Calculations on an In atom (bonded to 5 O; to 6 O without the defect; 2.39 Å from the defect) at an O vacancy (charge 0; the missing O was bonded to 3 In; nearest metals In at 1.7 Å, In at 2.1 Å, In at 2.4 Å, Ga at 2.9 Å and Ga at 3.5 Å) in amorphous InGaZnO4 generated with a cooling rate of 3 K/ps with HSE06 on r2SCAN geometries (remark: such values missed their lab check, which had only other elements; a learned potential made the glass) yield a quadrupole coupling constant C_Q of ¹¹⁵In of 408 MHz.
Calculations on the reaction Mo(CO)6 → Mo(CO)5* + CO on a-SiO2 with 4.1 F/nm² (at a gas pressure of 10 Pa, in a 1.45 nm² simulation cell) with transition-state theory on optB88-vdW//r2SCAN+rVV10 (remark: r2SCAN+rVV10 missed its lab check on sticking probabilities; one patch of a glass that a learned potential made; the saddle may be that of another motion; the slab has a lower form) yield a log10 of the net rate per site in s⁻¹ at 150 °C, for this reaction in the absence of competing ones of -8.7, a log10 of the net rate per site in s⁻¹ at 250 °C, for this reaction in the absence of competing ones of -6.8, a log10 of the net rate per site in s⁻¹ at 350 °C, for this reaction in the absence of competing ones of -5.5 and a log10 of the net rate per site in s⁻¹ at 450 °C, for this reaction in the absence of competing ones of -4.6.
Calculations on the reaction HCl(g) → HCl(surface, split or whole) on initially clean α-Al2O3(0001) surface after adsorption of 0.7 HCl molecules per nm² (simulation cell with a 1.37 nm² cross-section parallel to the surface) with r2SCAN+rVV10 (remark: not checked against measurements) yield a mean differential reaction energy over the range from zero to this coverage of -2.25 eV.
Calculations on the cleavage of the Si–O bond by HCl in water for the Si(OH)2F-OSiH3 cluster model of SiO2 (direct reaction with 1 M pre-associated etchant without forming an adduct, 3 extra explicit solvent waters) with ωB97M-V/SMD//B3LYP-D4 (remark: this method missed its lab check) yield a gas-phase electronic contribution to ΔG‡ at 25 °C of -51.2 kJ mol⁻¹, a solvation part of ΔG_act (continuum model, T = 25 °C) of 83.8 kJ mol⁻¹, a ZPE part of the Gibbs barrier (25 °C) of 4.6 kJ mol⁻¹, a thermal contribution to the activation enthalpy (excluding zero-point energy) at 25 °C of 3.9 kJ mol⁻¹ and a −TΔS‡ at 25 °C of 43.8 kJ mol⁻¹.
Calculations on gaseous nBu (name: butyl radical) with CCSD(T)//ωB97X-D3(BJ) (remark: not checked against measurements; the ion is at best metastable) yield a vertical detachment energy (VDE) of the anion of 0.43 eV.
Calculations on the reaction Ti-O + H2 → Ti-H + H-O of one molecule with one Ti-O bond in TiO2 in the amorphous state (one scissile bond of 1.83 Å selected for a low-lying transition state, with 6 O around the target Ti and 2 Ti around the leaving O, whose other bond is at 146° to it) with r2SCAN+rVV10 (remark: not checked against measurements; a learned potential made the glass; the search is unsure in glasses with a metal) yield an energy of the molecular precursor state relative to the gas-phase molecule plus the empty glass of 0.30 eV.
With DFT-HSE06, we obtain for a Si dangling bond (backed by three Si) near the interface of Hf0.5Zr0.5O2/SiO2 on Si(001) (0.7 Å into the Si from interface 4, the lower (001) face of Si against SiO2) (remark: one site in one model) a net spin moment of the cell at charge 0 of 1 μB, a d_min of the Si atom (bond to Si, q = 0) of 2.328 angstrom, an IAO-based partial atomic charge on Si at total charge 0 of -0.05 e and a Hirshfeld spin population of the most spin-polarized atom, Si, charge state 0 of 0.55 μB.
Calculations on a free-standing 0.79 nm thick (101) film of Al3Ti [I4/mmm] (D022 structure, 9 atomic layers, both faces Al-terminated and cut 0.87 Å above the next Al layer) with RPBE on rescaled r2SCAN geometries yield a g(EF), electronic density of states per atom at the Fermi level of 0.416 states/(eV atom).
With ωB97M-V//ωB97X-D3(BJ), we obtain for gaseous MoClBr4 (name: tetrabromochloromolybdenum) (remark: not checked against measurements; unsure, as CCSD(T) disagrees) a vertical ionization energy of 9.27 eV.
With HSE06-D3//r2SCAN+rVV10, we obtain for Pt(MeCp)Me3 adsorbed on hydroxylated monoclinic HfO2(-111), with 2.3 terminal OH, 2.3 bridging OH and 2.3 H2O per nm² (not dissociated, surface concentration 0.76E14 cm-2) (remark: not checked against measurements) an E_ads (negative for stable adsorption) of -0.93 eV.
With ωB97M-V//ωB97X-D3(BJ), we obtain for gaseous MoCl4(NEt2)⁺ (singlet, cation of: tetrachloro(diethylamido)molybdenum) (remark: the ion is at best metastable) a singlet-to-triplet electronic energy change of 0.35 eV.
With PW6B95-D3(BJ)//ωB97X-D3(BJ), we obtain for the gas-phase ligand exchange Ni(CH2CHCH2)Cp + SiH3N(CH3)2 → Ni(N(CH3)2)Cp + SiH3CH2CHCH2 (remark: not checked against measurements) a H(TS) − H(separated reactants) at 298 K on the triplet (S = 1) surface of 107.1 kJ mol⁻¹.